Calculated properties

BeZn₄S₂Se₃ [R3m, rhombohedral] / HSE06 / theoretical band gap 2.75 eV
TiMoPt₂Al₄ [Pmmm, orthorhombic] / AM05 / theoretical band gap 0.00 eV
CoSn₂ [I4/mcm, tetragonal], -3% uniaxial strain along [110] / HSE06 / theoretical band gap 0.00 eV
HfMoNiSi2 [I-4m2], on the lattice of HfCoNiSi2 / HSE12 / theoretical band gap 0.00 eV
ScIrRhAl [I4̄m2, tetragonal] / HSE06 / theoretical band gap 0.00 eV
Ti₂Ru₃IrAl₂ [P4/mmm, tetragonal] / HSE12s+SOC / theoretical band gap 0.00 eV
RuN2 [Pnnm], at 6 GPa / HSE06 / theoretical band gap 0.00 eV
marcasite FeS2 [Pnnm], at 8 GPa / WC / theoretical band gap 0.89 eV